DFT results

## amorphous InGaZnO4 (cooled at 270 K/ps), O atom (bonded to 1 In, 1 Ga and 1 Zn; to 1 In, 1 Ga and 2 Zn without the defect; 2.71 Å from the defect) at an O vacancy (charge +2; the missing O was bonded to 3 In and 1 Ga; nearest metals In at 2.0 Å, In at 2.2 Å, Ga at 2.8 Å, In at 2.8 Å and In at 3.5 Å)
LAK on r2SCAN geometries results
remark: such values missed their lab check; a learned potential made the glass; the structure isn't a minimum in HSE06; includes a lasting rearrangement of the glass
C_Q (e²qQ/h) of ¹⁷O: 3.12 MHz